Calculations on the reaction NH3(g) → NH2* + H* (dissociative adsorption; NH2 goes to the Ga atom and H to the As atom) at two bonded surface atoms (bare Ga and bare As) on clean GaAs(110) (1.35 nm² cell) with r2SCAN+rVV10 yield a d(N–Ga) at the TS (bond formed) of 1.93 Å, a d(H–As) at the TS (bond formed) of 1.64 Å, a TS bond length of the N–H bond that is cleaved of 1.72 Å and a lower bound on the magnitude of the imaginary frequency at the transition state of 969 cm⁻¹.